Simulation summary

- Pd4 Te1 (P4̄2₁c, #114), (001) surface plane, film 11.5 angstroms in thickness: vdW-DF2 WF 5.10 eV
- 211 MAX phase Hf₂AlC, (101̄0) surface plane, film 5.6 angstroms in thickness: DFT-PBEsol WF 4.29 eV
- Cu2 Ir1 Mg4, (0001) slab, film thickness ~14 Å, plane indexed on the ordered lattice, Al replacing the outermost Mg atoms: DFT-HSE06 WF 4.42 eV
- Ni3 Ru4 (C2/m, #12), (001) surface plane, film 15.2 angstroms in thickness: DFT-PBEsol WF 4.80 eV